Gd2MoO6 (C2/c) was studied in r²SCAN+U with independent particles and r²SCAN+U's gap, where its difference in optical absorption threshold between polarizations equals 0.09 eV, its ε∞ (IPA) equals 5.12, its α at λ = 589 nm equals 0.00 per μm and its maximum theoretical power conversion efficiency (PCE) of a solar absorber layer 30 nm thick equals 1.2 %.